{"compound": "In3AsSb2", "space_group": "P3m1", "system": "(11-20) slab, film 6.8 angstroms in thickness", "method": "SevenNet-l3i5 (machine-learned potential)", "γ_surf [J m-2]": 0.32}